Computed values

crystal, space group, case, functional, remark, result
"monoclinic HfO₂(1̄11), starting from the bare surface, with 2 Br put in place of O at 5.3 per nm²", -, "recoil ejection of HfBr2 from the surface, kick along the outward normal to the group HfBr2 as a whole, which has 3 Hf-Br and 1 Hf-O bonds to the surface and whose Hf lies 2.07 Å below the highest atom, 1.31 nm² cell at 0 K, one trajectory after a recoil of 12.2 eV, the departing fragment being the kicked atoms with any ligands that hung on them, less any that have broken away", r²SCAN molecular dynamics, "may be off, as the trajectory didn't conserve energy well", maximum force holding the departing fragment back 6.87 eV/Å; rise of the departing fragment at the greatest force 1.05 Å
dissociation of adsorbed CHNH₂ into CHNH* and H* on Al-terminated ZrAl₃(110) (D0₂₃ structure), -, -, RPBE//rev-vdW-DF2, -, activation energy from the adsorbed reactant 1.09 eV
otherwise clean AlSb(110), -, "reaction C2H5* + H* → C2H6(g) (recombinative desorption) at two top atoms that face each other across a trough (Al-C2H5 and Sb-H), 1.61 nm² cell", transition-state theory on rev-vdW-DF2//r²SCAN+rVV10, r2SCAN+rVV10 missed its lab check on barriers, "log k (base 10, s⁻¹), 400 °C 6.2; log k (base 10, s⁻¹), 550 °C 7.4; log k (base 10, s⁻¹), 700 °C 8.2"
one F atom replacing one O atom in amorphous In-Ga oxide (In:Ga atomic ratio 1:5), -, -, HSE06, a learned potential made the glass; not checked against measurements, "site-to-site standard deviation of the oxygen vacancy filling energy (from ½F₂, charge +2 → +1, E_F at the conduction band minimum) 0.77 eV"
gaseous LaCp(SiH3), -, name: (cyclopentadienyl)(silyl)lanthanum, ωB97M-V//ωB97X-D3(BJ), not checked against measurements; a ground state's spin is unsure; spin-contaminated, AEA 0.80 eV
low-density a-InGaZnO₄ (ρ = 4.75 g/cm³), -, "O atom (neighbours Ga at 1.83 Å (which has 4 O), Zn at 1.98 Å (4 O), In at 2.09 Å (5 O)), defect-free, quenched sample 7, 1 eV broadening, energy scale calibrated to ZnO's measured peak", r²SCAN with half a core hole, not checked against measurements; a learned potential made the glass, "σ_peak (O K-edge absorption, 1st of 4 peaks) 1.07 Mb; cross section at the 2nd of 4 maxima in the O K-edge NEXAFS 0.86 Mb; O K-edge absorption cross section at the 3rd of 4 peaks 0.73 Mb; maximum cross-section of the 4th of 4 peaks in the O K-edge absorption spectrum 0.49 Mb"
"Si(100)-(2×1), with one F on each dimer atom", -, "etch step (*Si)2SiF2 + Cl2(g) → (*Si)SiClF2 + *SiCl (Cl2 breaking the Si-Si back bond; once the site has reacted with 1 F2), 1.18 nm² cell", r²SCAN+rVV10, the molecule's second half may instead land elsewhere or escape, "minimum of the two new Si-Cl bond lengths in the product 2.05 Å; product Si-Cl bond length, longer of two newly formed bonds 2.13 Å"
atomic N adsorbed on β-Si3N4(0001) with 6.0 Cl and 6.0 NH per nm², -, "coverage 0.67 per nm², reacted: NCl (with Cl from the surface, on Si)", rev-vdW-DF2//r²SCAN+rVV10, not checked against measurements; other products may be lower, energy change on reactive adsorption of the gas-phase molecule (negative if exothermic) -2.05 eV
α-alumina, No. 167, "pair made of Al-site Ga and Al-site Ga, charge -1, spin 1/2, about C1 symmetry, nucleus: O with 3 Al at 1.81 to 1.92 Å and 1 Ga at 2.00 Å, 2.0 Å from the atom with the most spin", HSE06, this charge is never the stable one, oxygen-17 hyperfine interaction tensor eigenvalue closest to zero -153 MHz; intermediate-magnitude principal value of the ¹⁷O hyperfine tensor -153 MHz; principal component of A(¹⁷O) with the largest absolute value -201 MHz; core-polarisation term of the isotropic ¹⁷O HFCC 10.4 MHz
H interstitial defect in the vicinity of the monoclinic ZrO₂(001)/a-SiO₂ interface, -, "6.3 Å into the amorphous SiO2 from interface 1, bonded to 1 O at charge +1, bonded to 1 Si at charge -1, Fermi level at the VBM of monoclinic ZrO2, against H2 molecules", r2SCAN, one site in one model; its depth differs with its charge; not checked against measurements, E_form(q = +1) -1.51 eV
fluorinated (1̄11)-oriented slab of monoclinic ZrO₂ with 18.0 × 10¹⁴ fluorine atoms per cm², -, "reaction Zr(OiPr)2* + F* + iPrOH(g) → Zr(OiPr)3* + HF(g) at a top Zr atom (originally bonded to 6 F; already out on the surface, 6.4 Å from its lattice site), in a rebuilt form of the surface, 1.33 nm² cell", r²SCAN+rVV10, "not checked against measurements; includes a rearrangement of the surface; the surface has many rebuilt forms, and lower ones may exist; the surface is metastable, as it has a lower form", reaction energy of the ligand's uptake 0.09 eV
wurtzite gallium nitride, -, "pair made of N-site P and Ga-site Be, charge -1", r2SCAN, such values missed their lab check, "initial-state N 1s core-level shift (CLS) in binding energy vs. pristine bulk, mean over 2 atoms 2.2 Å from the defect centre -0.83 eV; initial-state N 1s core-level binding energy shift relative to the pristine crystal for an atom 2.3 Å from the defect center -0.86 eV; initial-state N 1s core-level binding energy shift relative to the pristine crystal for an atom 3.2 Å from the defect center -0.54 eV"
C-type yttrium oxide, -, "Y-site Ge, on the Y site with 6 O neighbours at a mean 2.28 Å, net spin 1 μB at charge 0 and 0 μB at charge -1", DD-r²SCAN, one charge is never the lowest (negative U), total mass-weighted distortion ΔQ (0/-1) 5.89 amu^½ Å; largest shift in atomic position between the relaxed 0 and -1 charge states 0.69 Å
amorphous Ga-Zn oxide (Ga:Zn = 2:1), -, nearest metal to an H on metal at an O vacancy holding two H (charge +2), r2SCAN, such values missed their lab check; a learned potential made the glass; most sites include a lasting rearrangement of the glass, "site-averaged magnitude of the ⁷¹Ga NMR quadrupolar coupling C_Q (7 such Ga sites) 17.8 MHz; min abs(C_Q) of ⁷¹Ga for 7 sites with Ga as that atom 9.9 MHz; greatest absolute value of e²qQ/h (C_Q) for ⁷¹Ga among 7 such sites occupied by gallium 24.8 MHz; 1σ variability of the ⁷¹Ga QCC magnitude (C_Q) among 7 Ga sites 6.4 MHz; average absolute C_Q of ⁷¹Ga, 4 sites with 3 O and 1 H neighbours 19.3 MHz; average absolute C_Q of ⁷¹Ga, 3 sites with 4 O and 1 H neighbours 15.8 MHz"
"P21/c-phase HfO₂ with 6.25% of cation sites Al, 6.25% of cation sites Gd and 3.12% of O sites vacant to compensate charge", -, "stress-free, one quasi-random Hf28Al2Gd2O62 cell", r²SCAN+rVV10, not checked against measurements; the polar phase is strongly distorted, E − E_Pca2_1 -26.8 meV per formula unit
NH-precovered Ru(0001) (9.8 NH per nm²) with adsorbed (CH₃)₂NNH₂, -, 1.02 nm² cell, rev-vdW-DF2, -, "net Bader charge of the adsorbate -0.01 e; work function change upon adsorption, ΔΦ -0.08 eV; highest harmonic wavenumber of the adsorbate 3256 cm^-1"
adsorbed SiHCl₃ → adsorbed SiCl₃ + adsorbed H on Ni/Si-terminated NiSi(111) bearing 0.6 iPr-dad ligands per nm², -, "1.54 nm² cell, iPr-dad: 1,4-diisopropyl-1,4-diazabutadiene", RPBE//rev-vdW-DF2, "the reactant is unbound in this method, so this means little", activation energy from the adsorbed reactant 0.47 eV
amorphous oxide of In and Ga in the atomic ratio 3:1, -, "O atom (bonded to 1 In and 2 Ga; 2.67 Å from the defect) at an O vacancy holding one H (charge +1; as H on metal; the missing O was bonded to 3 In and 1 Ga; nearest metals In at 2.0 Å, In at 2.1 Å, Ga at 2.1 Å, In at 2.7 Å and Ga at 3.7 Å)", r2SCAN, "not checked against measurements; a learned potential made the glass; without the cell's charged background, about 0.2 eV higher per unit of positive charge; with the core hole its sign may differ", "initial-state O 1s binding energy relative to the average for oxygen in the defect-free film -0.18 eV; ΔE_B(O 1s, initial state) with respect to the same site in the defect-free cell 0.37 eV"
Co adatom on Nb(100), -, -, RPBE, the same calculation in r2SCAN+rVV10 missed its lab check on barriers, activation energy for adatom hopping along the easiest direction 1.060 eV; exchange-mechanism migration barrier of the adatom at the surface 1.386 eV
protolytic elimination of HF from SiF₃NH₂ + NH₃ to form SiF₂(NH₂)₂ in the gas phase, -, -, PBE0-D3(BJ)//ωB97X-D3(BJ), -, ΔH_rxn at 298 K 67.5 kJ/mol
SiH₃N(CH₃)₂* → N(CH₃)₂* + SiH₃* on C54-TiSi₂(111) (Si-terminated) with 1.7 C₆H₆/nm² preadsorbed, -, 1.82 nm² cell, harmonic transition-state theory on rev-vdW-DF2, "this method missed its lab check on clean surfaces' barriers; the barrier may be too high, as the path starts above the reactants' lowest state; any barrier to entering the layer is left out; may be too fast, as any rise to the separated fragments isn't counted", "log10(s_r) at 300 °C, with s_r the reactive sticking coefficient without blocking by the layer -0.2"
TaN (tantalum nitride), No. 189, "Au diffusion via vacancies, on Ta's site, paired with a vacancy of Ta", optB86b-vdW on r²SCAN geometries, not checked against measurements; activation energies built on it missed their lab check, energy barrier for migration parallel to [001] 4.02 eV; upper bound on the migration barrier for three-dimensional diffusion 6.15 eV; energy of the highest solute–vacancy exchange transition state above the lowest-energy solute–vacancy pair 4.00 eV
a-In–Ga–Zn–O with cation ratio In:Ga:Zn = 3:2:1, -, "O atom (bonded to 2 In, 1 Ga and 1 Zn; 2.59 Å from the defect) at interstitial H (charge -1; as a hydroxyl; nearest metals Ga at 2.6 Å, In at 2.7 Å, In at 2.8 Å, In at 3.0 Å and In at 3.4 Å)", HSE06 on r²SCAN geometries, "such values missed their lab check; a learned potential made the glass; it may ionize in a larger cell; metals trap two of the electrons, and in HSE06 such forms are almost never as stable as charge +1", ¹⁷O quadrupole coupling constant (C_Q) -2.74 MHz
"etch reaction of Ge(GeH₃)₃-GeH₃ with NH₄⁺/HF₂⁻ (germanium cluster model, Ge-Ge bond breaking, aqueous)", -, "3 further explicit waters, etchant at 1 mol/L, its parts already together, direct path with no adduct", ωB97M-V/SMD//B3LYP-D4, this method missed its lab check; the change with temperature is unreliable; ωB97M-V's barriers for Ge and SiGe are far above those from measured etch rates, "Gibbs energy of activation at 80 °C taken as the largest increase from the reactants or any preceding minimum 176.4 kJ/mol; log₁₀(k_TST/s⁻¹) per bond (80 °C, [preassociated etchant] = 1 M) -13.2"
Al₃Ti (titanium trialuminide), No. 139, "freestanding NW (wire axis ∥ [001], D = 0.75 nm), D022 structure, 24 atoms per repeat, as Al18Ti6, 300 K, current along the wire", r2SCAN, "not checked against measurements; partly reconstructed from the ideal cut; magnetic here, unlike the bulk, perhaps spuriously", Sharvin conductance at a Fermi-level offset of -0.2 eV 0.928 G₀; Sharvin conductance at a Fermi-level offset of -0.1 eV 0.711 G₀; Sharvin conductance at a Fermi-level offset of +0.1 eV 0.730 G₀; Sharvin conductance at a Fermi-level offset of +0.2 eV 1.08 G₀
the aqueous cleavage of the Ge-O bond of Ge(GeH3)(OH)2-OGeH3 (a cluster model of germanium's native oxide) by H2O2 (keeping its O-O bond), -, "3 further explicit waters, etchant at 1 mol/L, associative path", ωB97M-V/C-PCM//B3LYP-D4, this method missed its lab check, Gibbs energy of activation at 25 °C taken as the largest increase from the reactants or any preceding minimum 76.3 kJ/mol; common logarithm of the transition-state theory (TST) rate per bond per second in 1 molar etchant at 25 °C -0.6
V_O–2H complex near the Al₂O₃/GaN(0001) interface, -, "2.7 Å into the amorphous Al2O3 from interface 1, the Ga face, (0001), of GaN against Al2O3", HISS, one site in one model; the same calculation in HSE06 missed its lab check, "ε(+2/0) − E_VBM, GaN 2.80 eV"
wurtzite aluminum nitride, No. 186, "pair made of Al-site Zn and Al-site Ge, in its lowest form at each charge", r2SCAN, not checked against measurements, "P_min (q = 0), lowest principal value of the elastic dipole tensor P_ij (P > 0 for expansion) 4.6 eV; middle principal value of the elastic dipole tensor P_ij at q = 0 (positive = expands the crystal) 5.1 eV; largest eigenvalue of the defect force-dipole tensor at charge 0 (positive when the defect expands the lattice) 6.3 eV"
α-cristobalite SiO2(101) with 4.9 single silanols per nm², -, "band of the O-H stretch of OH bonded to Si (the higher in wavenumber of 2 such; one mode per cell) at the reacting site after the step O-SiMe3* + Al2Me6 → O-Al2Me5* + SiMe4 (earlier: SiMe3(NMe2) binds at O-H and loses NMe2 as HNMe2), 1.6 nm² cell", rev-vdW-DF2, not checked against measurements; the product may have lower forms, IR intensity per cell with the field normal to the surface 29 km/mol
"hydroxylated monoclinic ZrO₂(1̄11), with 4.5 bridging OH per nm²", -, "reaction O-H* + O-Zr(NEt2)3* → (O)2Zr(NEt2)2* + HNEt2 (later ligand exchange; following O-H* + Zr(NEt2)4 → O-Zr(NEt2)3* + HNEt2; the grafted Zr is bonded to two O of the surface), 1.33 nm² cell", r²SCAN+rVV10, not checked against measurements; other bonds change too, ΔE_rxn (to separated products) 1.30 eV; gaseous product desorption energy 0.57 eV
dissociation of SiHCl₃* into SiHCl₂* and Cl* on the Si-terminated (112) surface of tetragonal MoSi₂ precovered with 16.9 Si/nm², -, 1.24 nm² cell, harmonic transition-state theory on rev-vdW-DF2, "this method missed its lab check on clean surfaces' barriers; the layer has a lower arrangement that the search missed; the surface itself rearranges; counts from the reactant's rearranged layer; the top may be too high, as its layer is in a higher form than the reactant's", "log10 γ at 300 °C, γ = reaction probability per gas-surface collision -5.2"
β-gallium oxide, -, "pair made of a vacancy on the O sublattice and Ga-site Ca, charge +3, spin 1, on the Ga site with 4 O at a mean 1.84 Å and the O site with 3 Ga at a mean 1.91 Å, about C1 symmetry, nucleus: Ca with 5 O at 2.09 to 2.50 Å, part of the defect, 2.37 Å from the atom with the most spin", PBEsol on HSE06 geometries, -, ⁴³Ca quadrupolar coupling constant C_Q 2.47 MHz; net spin within the atom's Voronoi cell -0.007 electrons